{"formula": "wurtzite GaN", "sg": "P63mc, no. 186", "case": "complex of P replacing N and a vacancy on the Ga sublattice, net spin 0 μB at charge -1 and 1 μB at charge -2", "xc": "r2SCAN", "remark": "the same atoms are lower as another defect; such barriers missed their lab check, and real ones can be far lower", "height of the crossing point above the initial-state minimum in the configuration coordinate diagram, electron capture at q = -1 [eV]": 0.04, "hole capture barrier E_b (classical, CCD, initial charge state q = -2) [eV]": 1.94}
{"formula": "α-Al2O3", "sg": "R-3c", "case": "Ge on Al's site, net spin 1 μB at charge -2 and 0 μB at charge -3", "xc": "r2SCAN", "remark": "one charge is never the lowest (negative U); such barriers missed their lab check, and real ones can be far lower", "height of the crossing point above the initial-state minimum in the configuration coordinate diagram, electron capture at q = -2 [eV]": 0.41, "E_b (Marcus), electron capture, q = -2 [eV]": 0.33}
{"formula": "anatase TiO2", "sg": "I41/amd", "case": "vacancy of Ti, net spin 2 μB at charge 0 and 1 μB at charge -1, in a metastable form at charge -1", "xc": "HSE06", "remark": "one charge is never the lowest (negative U); from an extrapolated curve; such barriers missed their lab check, and real ones can be far lower", "height of the crossing point above the initial-state minimum in the configuration coordinate diagram, electron capture at q = 0 [eV]": 0.02, "E_b (Marcus), electron capture, q = 0 [eV]": 0.01}
{"formula": "beta-Si3N4", "case": "complex of Al replacing Si and a Si-on-N antisite, on the N site with 3 Si neighbours at a mean 1.74 Å, net spin 1 μB at charge -1 and 0 μB at charge -2", "xc": "HSE06", "remark": "one charge is never the lowest (negative U); the pair isn't bound at some charges; such barriers missed their lab check, and real ones can be far lower", "height of the crossing point above the initial-state minimum in the configuration coordinate diagram, electron capture at q = -1 [eV]": 0.62, "E_b (Marcus), electron capture, q = -1 [eV]": 0.43, "hole capture barrier E_b (classical, CCD, initial charge state q = -2) [eV]": 2.30, "Marcus-theory energy barrier to hole capture, initial charge -2 [eV]": 1.49}
{"formula": "2H-AlN", "case": "complex of Hf replacing Al and a vacancy on the N sublattice, net spin 2 μB at charge 0 and 1 μB at charge -1", "xc": "r2SCAN", "remark": "from an extrapolated curve; such barriers missed their lab check, and real ones can be far lower", "height of the crossing point above the initial-state minimum in the configuration coordinate diagram, electron capture at q = 0 [eV]": 0.10}
{"formula": "hexagonal La2O3", "sg": "P-3m1, no. 164", "case": "Sn replacing La, net spin 0 μB at charge -1 and 1 μB at charge -2, in a metastable form at charge -1", "xc": "HSE06", "remark": "one charge is never the lowest (negative U); one vibration describes it poorly; from an extrapolated curve; such barriers missed their lab check, and real ones can be far lower", "height of the crossing point above the initial-state minimum in the configuration coordinate diagram, electron capture at q = -1 [eV]": 0.33, "E_b (Marcus), electron capture, q = -1 [eV]": 0.25}
{"formula": "monoclinic ZrO2", "sg": "P21/c, no. 14", "case": "Mn replacing Zr, net spin 3 μB at charge 0 and 4 μB at charge -1", "xc": "HSE06", "remark": "the host also self-traps holes; such barriers missed their lab check, and real ones can be far lower", "hole capture barrier E_b (classical, CCD, initial charge state q = -1) [eV]": 0.11, "Marcus-theory energy barrier to hole capture, initial charge -1 [eV]": 0.06}
{"formula": "cubic GaAs", "case": "Au replacing Ga, net spin 1 μB at charge -1 and 0 μB at charge -2", "xc": "HSE06", "remark": "such barriers missed their lab check, and real ones can be far lower", "height of the crossing point above the initial-state minimum in the configuration coordinate diagram, electron capture at q = -1 [eV]": 0.55, "E_b (Marcus), electron capture, q = -1 [eV]": 0.51, "Marcus-theory energy barrier to hole capture, initial charge -2 [eV]": 0.78}